crystal & symmetry & system & functional & remark & result & experimental value \\
\hline
Mo3IrCuAl3 & P3m1, #156 & - & HSE06 & doubtful: the average over energy may be far from the value at the Fermi level itself, and can even change the other way & D(E) averaged from about 0.2 eV below to about 0.2 eV above EF 0.318 states/eV per atom & - \\
Hg2InAlI4 & P1, #1 & (001) in-plane biaxial strain of +2.25% & PBEsol & - & strain energy 2.545 meV per atom; mean biaxial stress (tension positive) 0.477 GPa & - \\
full-Heusler ScCo2Sn & - & - & r²SCAN+SOC & - & total magnetic moment per atom 0.28 μB/atom & saturation moment per atom 0.255 μB (at 4.2 or 5 K) \\
LiCa2NS & P4/mmm, #123 & - & HSE06 & - & energy at which optical absorption first reaches 10 per micrometre 3.646 eV; reflectance at 589 nm 16.98 %; index of refraction at 589 nm 2.402; absorption index k at 589 nm 0.025; index of refraction at 193 nm 2.245; absorption index k at 193 nm 1.329 & - \\
K2NaLiSSe & Pmm2, #25 & biaxially strained by +1% in the (100) plane, cell otherwise fixed & r²SCAN+D3(BJ) & - & lowest zone-center optical phonon frequency (negative if imaginary) 78.32 cm⁻¹; mean electronic dielectric constant ε∞ 3.463; n_avg (long-wavelength limit, mean over directions) 1.861 & - \\
NaScH4 & Cmcm, #63 & - & HSE06 & - & calculated energy band gap 2.73 eV & - \\
GeSiN2O & Cm & +1.5% biaxial strain in the (001) plane & r2SCAN & - & strain energy 4.712 meV per atom; mean biaxial stress (tension positive) 4.157 GPa & - \\
Ga3AlSb4 & Amm2, #38 & - & r²SCAN-L & - & volume per atom 29.0 Å³/atom & - \\